[r²SCAN] θ-alumina, interstitial copper (Cuᵢ) diffusion, singly positive (remark: this method missed its lab check): migration barrier (along [0 1 0]) = 0.07 eV
[r2SCAN on a learned potential's paths] tetragonal zirconium cobalt ruthenium boride ZrCoRu₂B in P4/mmm, No. 123, migration of the ruthenium vacancy, path: the easiest: migration barrier = 3.26 eV
[HSE] ZrO2, F migration by the interstitial mechanism, monoclinic, charge -1 (remark: The lowest form's or the saddle's largest moves, in the smaller cell and then in HSE06, add up to over 0.8 Å, so HSE06's value is less sure; this method missed its lab check): migration barrier (within the (1 0 0) plane) = 1.27 eV
[r²SCAN] zinc-blende boron arsenide, interstitial manganese (Mnᵢ) diffusion, net charge 0, unpaired electrons: 3 (remark: this method missed its lab check): migration barrier (in all three dimensions) = 1.84 eV
[r2SCAN on a learned potential's paths] Zr2TiN in Immm, N migration by the interstitial mechanism, path: the easiest: migration barrier = 1.75 eV
[HSE] diamond-cubic carbon, V(C)-mediated B(C) diffusion, singly negative, unpaired electrons: 2 (remark: this method missed its lab check): migration barrier (in all three dimensions) = 4.47 eV
[r2SCAN+U on a learned potential's paths] pyrochlore Y₂Mn₂O₇, migration of the oxygen vacancy, ion charge: -2, path: the easiest: migration barrier = 0.96 eV
[HSE] β-gallium oxide, interstitial carbon (Cᵢ) diffusion, net charge 0 (remark: this method missed its lab check): migration barrier (along [0 1 0]) = 1.78 eV
[HSE] rhombohedral lithium tantalate, V(O)-mediated S(O) diffusion, doubly positive (remark: The lowest form's or the saddle's largest moves, in the smaller cell and then in HSE06, add up to over 0.8 Å, so HSE06's value is less sure): migration barrier (within the (0 0 1) plane) = 1.67 eV
[RPA+ on r2SCAN's orbitals] SiC, P migration by the interstitial mechanism, 3C, charge +1, unpaired electrons: 2 (remark: If the spin changes on the way, to 0 unpaired electrons, the barrier in HSE06 could be as low as 2.20 eV; The program warned of lost_moment; this method missed its lab check): migration barrier (in all three dimensions) = 2.23 eV
[HSE] tetragonal tin monoxide, interstitial hafnium (Hfᵢ) diffusion, doubly positive (remark: r2SCAN's barrier changed by +0.37 eV from the smaller supercell to the larger, so it may not be converged in the cell's size; In r2SCAN a form with the displaced host atom further from the guest, or the host further rearranged, lies up to 0.5 eV below the lowest compact form): migration barrier (within the (0 0 1) plane) = 2.36 eV
[HSE] bixbyite yttrium oxide, V(Y)-mediated Ge(Y) diffusion, doubly negative (remark: this method missed its lab check): migration barrier (in all three dimensions) = 2.55 eV
[HSE] bixbyite indium oxide, interstitial antimony (Sbᵢ) diffusion, net charge +5 (remark: In r2SCAN a form with the displaced host atom further from the guest, or the host further rearranged, lies up to 1.4 eV below the lowest compact form): migration barrier (in all three dimensions) = 1.61 eV
[r²SCAN] bcc tungsten, V(W)-mediated Pt(W) diffusion: migration barrier (in all three dimensions) = 1.93 eV, top of the highest hop in which the guest moves = 1.07 eV, activation energy of diffusion = 4.76 eV, vacancy formation energy = 3.67 eV, solute-vacancy binding energy (positive if they attract) = 0.84 eV [observed: W (β): activation energy of diffusion = 139 kcal/mol, or 6.028 eV (for Pt, 1573 to 2016 K, chemical diffusion, 2 at% Pt, from higher temperatures)]
[r²SCAN] zircon-type ZrSiO₄, interstitial sodium (Naᵢ) diffusion, singly positive: migration barrier (along [0 0 1]) = 0.17 eV, upper bound on the migration barrier (in all three dimensions) = 2.03 eV
[r²SCAN] garnet YAG, interstitial zinc (Znᵢ) diffusion, doubly positive: migration barrier (in all three dimensions) = 0.81 eV